First-principles data

Task: estimate the r2SCAN meta-GGA result for Ca5CAs2 in P212121.
Answer: volume 26.1 A^3/atom